First-principles data

| compound | case | theory | remark | Gibbs energy barrier at 25 °C (largest rise from the reactants or any minimum reached first) [kJ/mol] | log10 of the Eyring rate per bond in s⁻¹ (25 °C, 1 mol/L of etchant) |
|---|---|---|---|---|---|
| H3PO4-mediated Si–N bond cleavage in the Si(OH)3-NH2 cluster model of SiN_x in water | 4 added explicit waters, c(etchant) = 1 mol/L, along the associative path | LC-ωPBE-D3(BJ)/SMD//B3LYP-D4 | this method missed its lab check; ωB97M-V's Si-N barriers are far below those from measured etch rates | 27.4 | 8.0 |